Formula & Space group & Theory & Remark & Formation energy referenced to the Fm$\bar{3}$m phases of Li$_6$VCl$_8$ and Li$_6$VBr$_8$ [meV per atom] \\
\hline
Br$_4$Cl$_4$Li$_6$V & I4/mmm, No. 139 & rSCAN & doubtful: it includes the strain energy of another functional's geometry & 11.46 \\
Li6VBr2Cl6 & Fm-3m & DFT (PBE) & doubtful: it includes the strain energy of another functional's geometry & 13.54 \\